Simulation summary

According to PW6B95-D3(BJ)//ωB97X-D3(BJ), the product complex (PC) for the ligand exchange MoF₆(g) + Ga(CH₃)₃(g) → Mo(CH₃)F₅(g) + Ga(CH₃)₂F(g) (singlet) (remark: not checked against measurements) has an enthalpy at 298 K relative to the separated reactants of -122.7 kJ/mol. According to PW6B95-D3(BJ)//ωB97X-D3(BJ), a ligand-exchange intermediate for RhF₆(g) + SiCl₄(g) → RhClF₅(g) + SiCl₃F(g) (quartet, whose only reacting bonds are the old Rh-F and the new Si-F) (remark: not checked against measurements) has an enthalpy at 298 K relative to the separated reactants of -78.7 kJ/mol. According to PBE0-D3(BJ)//ωB97X-D3(BJ), an intermediate along the protonolysis pathway GeCl(NH₂)₃(g) + NH₃(g) → Ge(NH₂)₄(g) + HCl(g) (singlet, whose only reacting bonds are the old H-N and the new Ge-N) (remark: not checked against measurements) has an enthalpy at 298 K relative to the separated reactants of 11.3 kJ/mol. At the PBE0-D3(BJ)//ωB97X-D3(BJ) level, the reactant complex of the gas-phase abstraction Pt(acac)2 + O → Pt(CH3C(O)CHC(CH2)O)(acac) + OH (triplet; acac: acetylacetonate) (remark: not checked against measurements) shows an enthalpy at 298 K relative to the separated reactants of -27.2 kJ/mol. At the PW6B95-D3(BJ)//ωB97X-D3(BJ) level, the reactant complex of the gas-phase abstraction Mo((CH3)3CN)2(N(CH3)2)2 + CH3 → Mo(CH3C(CH2)(CH3)N)((CH3)3CN)(N(CH3)2)2 + CH4 (doublet) (remark: not checked against measurements) shows an enthalpy at 298 K relative to the separated reactants of -10.0 kJ/mol. According to r2SCAN-D4//ωB97X-D3(BJ), the reactant complex of the gas-phase protolysis MoO2(acac)2 + HCl → MoO2(acac)Cl + Hacac (singlet; Hacac: acetylacetone (enol), acac: acetylacetonate) (remark: not checked against measurements) has an enthalpy at 298 K relative to the separated reactants of -34.4 kJ/mol. According to PBE0-D3(BJ)//ωB97X-D3(BJ), the reactant complex of the gas-phase oxidative addition IrH(PF3)3 + HI → IrH2I(PF3)3 (singlet) (remark: not checked against measurements) has an enthalpy at 298 K relative to the separated reactants of -56.1 kJ/mol. According to PBE0-D3(BJ)//ωB97X-D3(BJ), an intermediate of the gas-phase ligand exchange Ni(EtCp)2 + AlCl3 → Ni(EtCp)Cl + Al(EtCp)Cl2 (triplet, with both the old and the new bonds) (remark: not checked against measurements) has an enthalpy at 298 K relative to the separated reactants of -75.6 kJ/mol. According to PBE0-D3(BJ)//ωB97X-D3(BJ), the product complex of the gas-phase ligand exchange YCp3 + AlCl3 → YCp2Cl + AlCpCl2 (singlet) (remark: not checked against measurements) has an enthalpy at 298 K relative to the separated reactants of -145.2 kJ/mol. At the PW6B95-D3(BJ)//ωB97X-D3(BJ) level, the product complex of the gas-phase abstraction Pt(CH3)2(cod) + O → Pt(cyclo[CH2CH2CHCHCH2CHCHCH])(CH3)2 + OH (triplet; cod: 1,5-cyclooctadiene) (remark: not checked against measurements) shows an enthalpy at 298 K relative to the separated reactants of -135.8 kJ/mol. According to ωB97M-V//ωB97X-D3(BJ), the entrance-channel complex of the gas-phase W(CH₃)₆ + CH₃ → W(CH₂)(CH₃)₅ + CH₄ abstraction (doublet) (remark: not checked against measurements) has an enthalpy at 298 K relative to the separated reactants of -0.4 kJ/mol. According to ωB97M-V//ωB97X-D3(BJ), the reactant complex of the gas-phase protolysis In(CH3)3 + H2O2 → In(CH3)2(OOH) + CH4 (singlet) (remark: not checked against measurements) has an enthalpy at 298 K relative to the separated reactants of -38.3 kJ/mol. According to ωB97M-V//ωB97X-D3(BJ), the reactant complex of the gas-phase ligand exchange NiCp(NO) + AlCl3 → NiCl(NO) + AlCpCl2 (singlet) (remark: not checked against measurements; spin-contaminated) has an enthalpy at 298 K relative to the separated reactants of -52.6 kJ/mol. According to PW6B95-D3(BJ)//ωB97X-D3(BJ), the reactant complex of the gas-phase ligand exchange Ni(acac)2 + Al(CH3)3 → Ni(acac)(CH3) + Al(acac)(CH3)2 (triplet; acac: acetylacetonate) (remark: not checked against measurements; a ground state's spin is unsure) has an enthalpy at 298 K relative to the separated reactants of -110.0 kJ/mol. According to r2SCAN-D4//ωB97X-D3(BJ), the product complex of the gas-phase reaction Mo(N(CH3)2)4 + Si(OH)(NH2)3 → Mo(OSi(NH2)3)(N(CH3)2)3 + HN(CH3)2 (singlet; second reactant: a molecular model of a silanol on nitride; surface modeled: silicon nitride) (remark: not checked against measurements; spin-contaminated) has an enthalpy at 298 K relative to the separated reactants of -70.9 kJ/mol. At the PBE0-D3(BJ)//ωB97X-D3(BJ) level, an intermediate of the gas-phase silylation Hf(N(CH3)2)4 + SiH2Cl2 → Hf(N(CH3)2)3(SiHCl2) + HN(CH3)2 (singlet, whose only reacting bonds are the old Hf-N and the new H-N) (remark: not checked against measurements) shows an enthalpy at 298 K relative to the separated reactants of 0.9 kJ/mol. According to PBE0-D3(BJ)//ωB97X-D3(BJ), the reactant complex of the gas-phase abstraction Cu(P(CH3)3)(acac) + OH → Cu(CH3C(O)CHC(CH2)O)(P(CH3)3) + H2O (doublet; acac: acetylacetonate) (remark: not checked against measurements) has an enthalpy at 298 K relative to the separated reactants of -193.6 kJ/mol. At the r2SCAN-D4//ωB97X-D3(BJ) level, the reactant complex of the gas-phase oxidative addition NbHCp2 + SiH2Cl2 → NbH(SiH2Cl)Cp2Cl (triplet) (remark: not checked against measurements) shows an enthalpy at 298 K relative to the separated reactants of -15.6 kJ/mol. According to r2SCAN-D4//ωB97X-D3(BJ), the product complex of the gas-phase protolysis Mo(N(CH3)2)4 + HI → Mo(N(CH3)2)3I + HN(CH3)2 (singlet) (remark: not checked against measurements) has an enthalpy at 298 K relative to the separated reactants of -111.6 kJ/mol. At the r2SCAN-D4//ωB97X-D3(BJ) level, the pre-reactive complex for the protonolysis reaction Ti(NH₂)F₃ + NH₃ → Ti(NH₂)₂F₂ + HF in the gas phase (singlet) (remark: not checked against measurements) shows an enthalpy at 298 K relative to the separated reactants of -63.8 kJ/mol. According to r2SCAN-D4//ωB97X-D3(BJ), the reactant complex of the gas-phase addition Mo((CH3)3CN)2Cl2 + N2H4 → Mo((CH3)3CNH)((CH3)3CN)(NH2NH)Cl2 (singlet) (remark: not checked against measurements) has an enthalpy at 298 K relative to the separated reactants of -76.8 kJ/mol. According to PBE0-D3(BJ)//ωB97X-D3(BJ), the product complex of the gas-phase abstraction SiH2I2 + NH2 → SiHI2 + NH3 (doublet) (remark: not checked against measurements) has an enthalpy at 298 K relative to the separated reactants of -124.1 kJ/mol. According to PW6B95-D3(BJ)//ωB97X-D3(BJ), an intermediate of the gas-phase ligand exchange Pt(CH3)2(cod) + SiH2I2 → Pt(CH3)(cod)I + SiH2ICH3 (singlet, whose only reacting bonds are the old Pt-C and the new Pt-I; cod: 1,5-cyclooctadiene) (remark: not checked against measurements) has an enthalpy at 298 K relative to the separated reactants of -30.5 kJ/mol. At the PW6B95-D3(BJ)//ωB97X-D3(BJ) level, the product complex of the gas-phase protolysis MoH(O)2Cl + H2 → MoH2(O)2 + HCl (singlet) (remark: not checked against measurements) shows an enthalpy at 298 K relative to the separated reactants of 114.7 kJ/mol. According to ωB97M-V//ωB97X-D3(BJ), the pre-reactive complex for the protonolysis reaction TiCl₄ + CH₃SH → Ti(CH₃S)Cl₃ + HCl in the gas phase (singlet) (remark: not checked against measurements) has an enthalpy at 298 K relative to the separated reactants of -29.4 kJ/mol. According to r2SCAN-D4//ωB97X-D3(BJ), the reactant complex of the gas-phase protolysis MoCl4 + H2O2 → Mo(OOH)Cl3 + HCl (triplet) (remark: not checked against measurements) has an enthalpy at 298 K relative to the separated reactants of -59.8 kJ/mol. At the PBE0-D3(BJ)//ωB97X-D3(BJ) level, a ligand-exchange intermediate for Rh(CH₂CHCH₂)(CO)₂(g) + GeH₄(g) → RhH(CO)₂(g) + GeH₃CH₂CHCH₂(g) (singlet, whose only reacting bonds are the old Rh-C and the new Rh-H) (remark: not checked against measurements) shows an enthalpy at 298 K relative to the separated reactants of -21.2 kJ/mol. According to PW6B95-D3(BJ)//ωB97X-D3(BJ), the reactant complex of the gas-phase protolysis Ti(CH3)Cl3 + (CH3)3CNH2 → Ti((CH3)3CNH)Cl3 + CH4 (singlet) (remark: not checked against measurements) has an enthalpy at 298 K relative to the separated reactants of -57.8 kJ/mol. According to PW6B95-D3(BJ)//ωB97X-D3(BJ), the product complex in the CoCl + SiCl₄ abstraction channel of the gas-phase CoCl₂ + SiCl₃ reaction (triplet) (remark: not checked against measurements) has an enthalpy at 298 K relative to the separated reactants of -137.9 kJ/mol. At the PBE0-D3(BJ)//ωB97X-D3(BJ) level, the product complex (PC) for the ligand exchange MoOF₄(g) + Al(C₂H₅)₃(g) → MoO(C₂H₅)F₃(g) + Al(C₂H₅)₂F(g) (singlet) (remark: not checked against measurements) shows an enthalpy at 298 K relative to the separated reactants of -196.1 kJ/mol. At the PW6B95-D3(BJ)//ωB97X-D3(BJ) level, the reactant complex of the gas-phase protolysis ReF6 + (CH3)2NNH2 → Re(CH3N(CH3)NH)F5 + HF (doublet) (remark: not checked against measurements; strong spin-orbit coupling is left out) shows an enthalpy at 298 K relative to the separated reactants of -75.9 kJ/mol. According to PW6B95-D3(BJ)//ωB97X-D3(BJ), a ligand-exchange intermediate for MoF₅(g) + AlI₃(g) → MoF₄I(g) + AlFI₂(g) (doublet, with both the old and the new bonds) (remark: not checked against measurements) has an enthalpy at 298 K relative to the separated reactants of -141.6 kJ/mol.